CrK3Br6 in P2_1/c, No. 14
functional: r2SCAN+U+rVV10
out-of-plane hole effective mass (⊥ ab): 6.4 m_0
hole mass along the a-axis: 18 m_0
effective hole mass parallel to b: 18 m_0

CsCaPS4 in P21/m
functional: r2SCAN+rVV10
effective hole mass parallel to b: 0.69 m_0
hole effective mass at 2 degrees from the crystallographic a direction: 3.8 m_0

ZrICl2 in Cmcm, No. 63
functional: r2SCAN+rVV10
effective mass of holes in the c direction: 0.062 m_0
hole mass along the a-axis: 8.6 m_0
effective hole mass parallel to b: 10 m_0

ZnAgPS4 in I-4, No. 82
functional: DFT (r2SCAN)
hole effective mass in the ab plane: 1.4 m_0
effective mass of holes in the c direction: 0.86 m_0

SnK2O3 in Pnma, No. 62
functional: DFT (r2SCAN)
hole mass along the a-axis: 3.7 m_0
effective mass of holes in the c direction: 5.1 m_0

MgPtO3 in Cmcm
functional: DFT (r2SCAN)
effective mass of holes in the c direction: 1.7 m_0
hole mass along the a-axis: 1.9 m_0
effective hole mass parallel to b: 16 m_0

CuAgTlBr3 in P2_1/m, No. 11
functional: r2SCAN+rVV10
effective hole mass parallel to b: 1.9 m_0

FrAm(SO4)2 in P-1
functional: DFT (r2SCAN)
effective mass of holes at 4° to the b-axis: 4.7 m_0
hole effective mass at 4° from the normal to the bc plane: 11 m_0